| Formula | Symmetry | Theory | Energy relative to the composition-weighted average of Zn3BPO7 and Cd3BPO7 in their Cm forms [meV per atom] |
|---|---|---|---|
| ZnCd5B2P2O14 | P1, triclinic | PBEsol | 10.27 |
| Zn5CdB2P2O14 | P1, triclinic | SevenNet-l3i5 (machine-learned potential) | -1.010 |